According to DFT (PBEsol), ScInGa2O6 (R3) (-1.5% biaxial strain in the (0001) plane) has a conduction-band effective mass of 0.31 m_e.
At the DFT (PBE) level, Pt$_4$Ni$_2$CuAgAl$_8$ (No. 44) (ε$_{biax}$ = +3% in the (001) plane, all other strains zero) shows an average DOS within approximately ±0.4 eV of the Fermi level of 0.305 states/eV per atom and an average in-plane stress (tensile positive) of 8.286 GPa.
At the DFT (PBE) level, HfNiSi2 (Pmn21) (remark: doubtful: it includes the strain energy of another functional's geometry) shows a formation energy from the elements of -0.57 eV/atom.
According to PET-OMat-S (machine-learned potential), V$_2$MoN$_3$ (No. 71) (remark: without LO-TO splitting) has an ω$_{max}$(Γ) of 560 cm-1.
According to DFT (PBEsol), Ag2TaNbO6 (R-3) has a crystal density of 8.179 g/cm³, a ⟨d$_{NN}$⟩ of 2.060 angstrom, a cell parameter a of 5.464 angstrom, a unit cell dimension c of 13.79 angstrom and an average Ag-site bond length (3 nearest neighbors) of 2.356 angstrom.
At the SevenNet-l3i5 (machine-learned potential) level, Sr$_2$TiTaSe$_6$ (No. 123) shows a softest optical mode frequency at q = 0 (negative if unstable) of -68.52 cm-1.
According to DFT (PBEsol), PdAuSn$_8$ (No. 21) has a softest optical mode frequency at q = 0 (negative if unstable) of 37.90 cm-1.
According to r2SCAN meta-GGA, Sr2CuO3 (Immm) (on the lattice of Sr2PdO3) has an average DOS within approximately ±0.2 eV of the Fermi level of 0.123 states/eV per atom.
According to r2SCAN meta-GGA, WTi$_3$Si$_3$Ge (No. 6) (ε$_{biax}$ = +2.4% in the (001) plane, all other strains zero) has a ⟨d$_{NN}$⟩ of 2.636 angstrom, a shortest Si nearest-neighbour distance of 2.602 angstrom and a maximum first-shell bond length around silicon of 3.107 angstrom.
At the DFT (PBEsol) level, A-La$_2$O$_3$ (+0.8% isotropic strain within the (0001) plane) (remark: doubtful) shows a m$_h$* (harmonic average over directions) of 1.765 m_e.
At the DFT (PBE) level, baddeleyite TiO$_2$ (at p = 6 GPa) shows a ΔH relative to the CaF₂-type structure of -222.9 meV atom⁻¹.
According to r2SCAN meta-GGA, MoCo$_2$Al (No. 123) (fixed TiCo$_2$Al cell) has a total magnetic moment per atom of 0.75 μ_B/atom.